Calculated properties

Crystal; Symmetry; Case; Functional; Remark; Result
amorphous solid Ru65Nb35; -; generated by the melt-quench method, ionic motion neglected; PBEsol + Kubo-Greenwood; "the same calculation in r2SCAN missed its lab check on glasses; a learned potential made the glass"; ρ_res 115 micro-ohm cm
interstitial H near the interface of Si3N4 on Si(111); -; 0.6 Å into the amorphous Si3N4 from interface 1, bonded to 1 N at charge +1, bonded to 1 Si at charge -1; DFT-HSE06; "one site in one model; one charge is only metastable; its rebonding leaves an atom further out short of a bond; its depth differs with its charge; this method missed its lab check; includes rebonding"; mass-weighted atomic displacement on charge capture or emission, ΔQ (+1/0) 4.1 amu^½ Å
non-crystalline InGaZnO4 formed by cooling at 3 kelvin per picosecond; -; "O atom (bonded to 3 In and 1 Zn; 3.38 Å from the defect) at an O vacancy (charge 0; the missing O was bonded to 1 In, 1 Ga and 1 Zn; nearest metals Zn at 1.5 Å, In at 1.6 Å, Ga at 2.6 Å, Ga at 3.3 Å and In at 3.7 Å)"; DFT-r2SCAN; "such values missed their lab check; a learned potential made the glass"; "¹⁷O quadrupolar coupling constant C_Q -2.18 MHz; EFG asymmetry parameter η 0.64"
HfZrO4; Pc; La on Hf's site next to Mg on Hf's site, polar orthorhombic phase, Hf and Zr in alternate (001) planes, charge 0, spin 1/2, about C1 symmetry, nucleus: La with 8 O at 2.20 to 2.98 Å, part of the defect, 4.46 Å from the atom with the most spin; PBEsol on HSE06 geometries; a lower, rearranged state exists; atomic spin population (Voronoi partitioning) 0.001 electrons
substitutional F on the O site in amorphous Ga-Zn-O (Ga:Zn = 2:1); -; site-averaged value; DD-PBE0; "a learned potential made the glass; not checked against measurements"; charge-state transition level (+1/-1) under the CBM 0.25 eV
H out-diffusion at the (0001) face of ferromagnetic cobalt; -; the weakest-bound atom of a 14.7 H atoms/nm² adlayer (7 per cell), others kept on the surface, from its most stable site 2.15–4.3 Å deep to its most stable site within 2.15 Å below the surface, tunnelling neglected; rev-vdW-DF2 + harmonic transition-state theory; not checked against measurements; "log10 k (k in s⁻¹) at 200 °C 6.2; log10 k (k in s⁻¹) at 300 °C 7.4; log10 k (k in s⁻¹) at 400 °C 8.2"
amorphous In-Ga-Zn oxide (In:Ga:Zn = 3:2:1); -; "O atom (bonded to 2 In and 1 Ga; 2.77 Å from the defect) (the lower in coupling of 2 such) at an O vacancy (charge +2; the missing O was bonded to 2 In and 1 Ga; nearest metals Ga at 2.1 Å, In at 2.4 Å, In at 2.4 Å, In at 3.5 Å and Ga at 3.7 Å)"; DFT-r2SCAN; "such values missed their lab check; a learned potential made the glass"; "¹⁷O quadrupolar coupling constant C_Q 3.67 MHz; EFG asymmetry parameter η 0.34"
CHOH(ads) → CH(ads) + OH(ads) on Rh(100); -; -; rev-vdW-DF2; not checked against measurements; reaction energy at infinite separation of the adsorbed species -0.92 eV
missing O atom with 2 H atoms added, near the boundary of amorphous HfO2 on amorphous SiO2; -; 0.8 Å from interface 1 on the amorphous SiO2 side; DFT-HSE06; "one site in one model; shallow levels aren't counted; the passivant doesn't stay bonded at the defect"; "equilibrium trap charge state with E_F at E_v of a-HfO2 4 e; stable defect charge for the Fermi level at the bottom of the conduction band of amorphous HfO2 0.00 e"
monoclinic (P21/c) ZrO2 with Ho on 6.25% of the cation sites and compensating vacancies on 1.56% of the O sites; -; stress-free, one quasi-random Zr30Ho2O63 cell; DFT-r2SCAN; not checked against measurements; "short lattice constant of the pseudocubic cell 5.187 Å; intermediate-length cell edge in the pseudocubic setting 5.228 Å; largest of the three pseudocubic cell lengths 5.354 Å"
initially bare ZrN(100), after replacing 1.2 N per nm² by 3 F each; -; reaction N(surface) + 3/2 F2(g) → 3 F(surface) + 1/2 N2(g), 0.84 nm² cell; RPBE//r2SCAN+rVV10; not checked against measurements; mean ΔE_rxn from zero up to this coverage -11.03 eV
single F atom inserted into amorphous Ru37Ta37N26; -; averaged over structural models, ZPE neglected; RPBE on rescaled r2SCAN geometries; "not checked against measurements; a most stable site has a host atom moved to another place, and a lower one may have been missed; for H in metallic glasses such barriers are mostly above the measured ones; a learned potential made the glass"; energy barrier to diffusion E_diff 2.70 eV
the gas-phase dissociative electron attachment e⁻ + SbMe2(NEtMe) → SbMe2 + NEtMe⁻; -; -; CCSD(T)//ωB97X-D3(BJ); not checked against measurements; thermochemical threshold at 0 K 1.66 eV
oxidative addition of H2O to Ir(hfac)(CO)2 in the gas phase, giving IrH(hfac)(OH)(CO)2; -; hfac: hexafluoroacetylacetonate; r2SCAN-D4//ωB97X-D3(BJ); the same calculation in ωB97M-V missed its lab check on transition metals' reaction enthalpies; enthalpy change of the reaction at 298 K 20.0 kJ mol⁻¹
quartz (SiO2); P3221; copper–germanium defect pair (Cu_i–Ge_Si), charge 0, spin 1/2, about C1 symmetry, nucleus: O with 1 Si at 1.60 Å and 1 Ge at 1.81 Å, 3.2 Å from the atom with the most spin; r2SCAN on HSE06 geometries; "this charge is never the stable one; in a test radical the isotropic part was over 25% off the all-electron value"; "isotropic part of the ¹⁷O hyperfine tensor -76.7 MHz; anisotropic ¹⁷O hyperfine coupling constant b (A∥ = a + 2b) -20.3 MHz"
bare (111) surface of cubic bixbyite In2O3; -; etch step SF4(g) → F (on 2 In) + SF3 (on 1 O) (SF4 breaking its S-F bond), 1.78 nm² slab model; HSE06-D3(BJ)//r2SCAN+rVV10; -; "calculated band gap of the thin slab before the reaction step, including surface states 2.35 eV; vacuum-aligned HOMO level of the starting slab -7.22 eV; slab conduction band minimum (CBM) including surface states, relative to vacuum, before reaction -4.87 eV; calculated electronic gap of the thin slab model with surface-bound products, counting surface states 2.39 eV"